{"compound": "ordered MgI1.25Br0.75", "system": "2D form", "method": "SevenNet-l3i5 (machine-learned potential)", "remark": "doubtful: the cell and its end members may not have kept one structure", "energy of mixing from MgI2 and MgBr2 as such sheets [meV/atom]": 13.29}